rev-vdW-DF2 gives a (1 0 0)-oriented Ba4SbTe2Br surface [I4/mmm] (film 13.8 angstroms in thickness) an electron affinity of 2.78 eV.
r2SCAN+SOC gives neutral magnesium on the indium site in Mg3La3AuIn2 [P31m] (27 atoms per supercell) a DOS near EF (about ±0.4 eV) of 0.809 states/eV per atom.
HISS predicts that a (11-20)-oriented MgZn2P2 surface [P-3m1] (film 7.8 angstroms in thickness) has a calculated energy band gap of 1.94 eV.
PBEsol+DMFT predicts that a film, in (110) orientation, of Ir2CoZn (film thickness ~8 Å) has a max. long-lived d moment (PM state) of 0.878 Bohr magnetons, a maximum equal-time d-shell moment of 1.616 Bohr magnetons and a quasiparticle mass renormalization of 1.631.
vdW-DF2 gives the (0001) surface of La2Y3 [R-3m] (14.5 Å film) a surface energy γ of 1.03 J m⁻².
PET-OMAD-S (machine-learned potential) predicts that PtCu6 [R-3] has a bulk modulus K of 162 GPa.
PBEsol predicts that the (001) surface of VNiGe [Pnma] (7.0 Å film) has an E_vac − EF of 4.52 eV.
r2SCAN gives a (1 0 0)-oriented BaZn2AlGe surface [I4mm] (film 8.9 angstroms in thickness) a DOS near EF (about ±0.2 eV) of 0.439 states/eV per atom.
r2SCAN predicts that Ta3Nb4Fe [P4/mmm] has a cell parameter a of 3.252 Å and a c-axis length of 13.04 Å.
BEEF-vdW predicts that a (11-20)-oriented BaIrNiZn surface [R3m] (film 4.3 angstroms in thickness) has a DOS near EF (about ±0.2 eV) of 0.735 states/eV per atom.
r2SCAN gives WIrO6 [Fm-3m] a cell parameter a of 7.532 Å.
HSE06 predicts that a (1 0 0)-oriented GaAlNAs surface [Pmn21] (film 13.9 angstroms in thickness) has an electron affinity of 3.90 eV.
r2SCAN+SOC gives a neutral Ca vacancy in Ca2RhN2 [I4/mmm] (25-atom cell, from the pure elements) a formation enthalpy of 4.65 eV.
vdW-DF-cx gives the (110) surface of CaAuIn2 [Cmcm] (8.4 Å film) an E_vac − EF of 2.65 eV.
SevenNet-l3i5 (machine-learned potential) predicts that the (010) surface of TiCoSn [Pnma] (8.1 Å film) has a surface energy γ of 1.48 J m⁻².
optPBE-vdW predicts that Pd7PtSn [Fmm2] has an E_form of -0.22 eV per atom.